Calculated properties

Compound	Space group	System	Method	Remark	Result
alpha-tin	Fd-3m	-	SCAN	-	density of states within about 0.2 eV of the Fermi level 0.074 states/eV per atom
rhombohedral antimony	R-3m	+2% axial strain along [11-20] at fixed cross-section	DFT (PBE)	doubtful: the average over energy may be far from the value at the Fermi level itself, and can even change the other way	density of states within about 0.2 eV of the Fermi level 0.063 states/eV per atom
As6SSe4Te4	-	2D sheet	DFT-LDA	doubtful	ionization energy 5.44 eV
WMo2SnSe8	P-6m2	-	vdW-DF-cx	doubtful: it includes the strain energy of another functional's geometry	energy of formation -0.45 eV/atom
Mn2STe	Pm	-	DFT (PBE)	doubtful: it includes the strain energy of another functional's geometry	energy of formation -0.35 eV/atom
CoAl5	P2/m	biaxial ε∥ = -1%, (001) plane	DFT (PBE)	-	longest distance from Co to its first shell of neighbours 2.810 Å; strain normal to the (001) plane 0.897 %
Nb2AsP	Imm2	+1% biaxial strain in the (001) plane	PET-OMAD-S (machine-learned potential)	-	energy relative to the unstrained cell 2.959 meV/atom; mean in-plane stress, positive in tension 2.893 GPa
Ag2Cu2In3Sn	Pmm2	-	DFT (PBEsol)	-	density of states within about 0.2 eV of the Fermi level 0.326 states/eV per atom
HfNbTi2O8	Pmmm	-	AM05	-	density of states within about 0.4 eV of the Fermi level 0.416 states/eV per atom
Be4I5Br3	P1	biaxial ε∥ = -1.5%, (001) plane	GLLB-SC	-	mean electron mass 0.89 m_e
ZrTiO4	P4/mmm	-	DFT (PBEsol)	doubtful	mean electron mass 2.11 m_e
RuMo7	P2/m	-	DFT (PBE)	-	density 10.32 g/cm³; mean distance to the nearest neighbour 2.705 Å; lattice constant a 2.735 Å; lattice constant b 8.870 Å; lattice constant c 5.209 Å; β of the conventional cell 100.3 °
AgF2 (silver(II) fluoride)	Fm-3m	-	DFT (PBEsol)	doubtful: it includes the strain energy of another functional's geometry	energy relative to the Pbca structure 146.4 meV/atom
Cu3CoNi2P3	Amm2	-	PET-OMat-S (machine-learned potential)	-	shear modulus (Hill average) 35.45 GPa; Young's modulus (Hill average) 99.29 GPa
Ba2Mn2CuO5	Cmmm	-	r2SCAN meta-GGA	-	largest spin moment on one atom 4.030 μB
LiBiV2O7	C2	under uniaxial strain of +1.6% in the [001] direction	DFT (PBEsol)	-	lattice constant a 7.080 Å; lattice constant b 8.682 Å; lattice constant c 4.996 Å; density 4.708 g/cm³; mean distance to the nearest neighbour 1.791 Å; shortest distance from Bi to its first shell of neighbours 2.218 Å